First-principles data

* K3BaSe2I in No. 123, at the lattice parameters of K3BaSe2Br: B3LYP computed minimum direct energy gap 2.112 eV
* TaNbO5 in No. 6, +1.5% strain applied along the [001] axis: GGA-PBE computed minimum direct energy gap 2.572 eV